crystal	case	method	remark	result
amorphous SiO2 with 4.1 OH per nm²	etch step (*O)SiF3 + HF(g) + H2O(g) → *OH + H2O(g) + SiF4(g) (HF breaking the last Si-O back bond, with H2O as the proton's relay; once the site has reacted with 1 HF), at a site where one Si atom starts bonded to F at 1.56, F at 1.57, F at 1.57, O at 1.59 Å, 1.45 nm² cell	r2SCAN+rVV10	this method missed its lab check on barriers; a barrierless path may exist; one patch of a glass that a learned potential made; one site of one small amorphous model; the surface is metastable, as it has a lower form	activation barrier (from the adsorbed state) 0.34 eV; transition-state energy (relative to the separated reactants) -1.05 eV; reverse barrier (from an intermediate) 0.20 eV; overall barrier (largest rise from any state to a later one, desorption included) 1.27 eV
Si(110):H	reaction Si2H6(g) + H* → SiH3* + SiH4(g) (exchange with a surface group; the molecule's Si atom gives one of its own H atoms to the leaving group, and takes the surface's) at a surface Si atom, 1.25 nm² cell	r2SCAN+rVV10	not checked against measurements	activation barrier (from the adsorbed state) 1.82 eV; transition-state energy (relative to the separated reactants) 1.61 eV; reverse barrier (from the adsorbed products) 1.95 eV; overall barrier (largest rise from any state to a later one, desorption included) 1.82 eV
Si3N4 (amorphous)	reaction Si-N + NH3 → Si-NH2 + H-N of one molecule with one Si-N bond, at one 1.84 Å bond picked as typical, with the attacked Si bonded to 4 N, and the leaving N to 3 Si at angles of 102° and 118° to the bond	r2SCAN+rVV10	barely checked against measurements; a learned potential made the glass; other bonds change too; probably about 0.2 eV too low, to judge by coupled cluster on molecules; the highest of 2 saddles; the molecule is no longer intact at the start; a higher saddle may lie on the way	activation barrier (from the molecule's lowest state beside the bond) 0.50 eV